DFT results

Crystal; Symmetry; System; Functional; Lattice constant a [Å]; Lattice constant c [Å]; Density [g/cm³]; Mean distance to the nearest neighbour [Å]; Shortest distance from Hf to its first shell of neighbours [Å]; Longest distance from Hf to its first shell of neighbours [Å]
hafnium zirconium nitride Hf4Zr3N7; R-3m, No. 166; +0.5% [0001] uniaxial strain; GGA-PBEsol; 3.189; 55.10; 11.14; 2.243; 2.222; 2.261